DFT results

| crystal | case | method | remark | change in adsorption energy from the clean surface (positive if weaker) [eV] |
|---|---|---|---|---|
| SiHCl₃ adsorbed on the F-precovered Si-terminated C54-TiSi₂(111) surface (13.2 F/nm²) | in-plane cell area 1.36 nm² | RPBE//rev-vdW-DF2 | the same calculation in rev-vdW-DF2 missed its lab check on clean surfaces; the surface itself rearranges; the layer rearranges into a lower form than its reference; a pose with a barely broken bond is lower; an adsorbed state may be short-lived; the search may have missed a lower arrangement of the layer; may include a further rebuilding of the surface; the layer is metastable | 0.02 |